one-shot HSE06 on r2SCAN+rVV10 orbitals and geometries run on a free-standing (100) film of 16 cation layers cut from tetragonal (P42/nmc) Hf0.5Zr0.5O2, indexed on a 3.6 × 3.6 × 5.2 Å cell, Hf and Zr in alternate planes, bare (remark: not checked against measurements) finished: surface formation energy (mean of both faces) = 1.3 J m⁻², E_rel (reference: bulk monoclinic P21/c) = 308.1 meV per cation, parent-crystal ΔE vs. bulk monoclinic (P21/c) = 125.5 meV per cation
r2SCAN on r2SCAN+rVV10 geometries run on free-standing (001) slab of monoclinic (P21/c) HfO2 with 6 cation layers, double-sided HCl adsorption, 2 per side per 26 Å² cell (remark: not checked against measurements) finished: surface formation energy (mean of both faces, relative to the crystal and free HCl at 0 K) = -0.1 J m⁻², energy with respect to the bulk monoclinic (P21/c) phase and isolated HCl at 0 K = -18.0 meV per cation, E_ads per HCl on the clean slab (negative if exothermic) = -1.508 eV
r2SCAN+rVV10 run on isolated slab with 7 metal-atom layers built from bulk P42/nmc ZrO2 in the (112) orientation, hkl relative to a 3.6 Å × 3.6 Å × 5.2 Å cell, unpassivated (remark: not checked against measurements) finished: surface formation energy (mean of both faces) = 1.9 J m⁻², E_rel (reference: bulk monoclinic P21/c) = 686.1 meV per cation, parent-crystal ΔE vs. bulk monoclinic (P21/c) = 60.9 meV per cation, abs(E_vac(top face) − E_vac(bottom face)) = 0.00 eV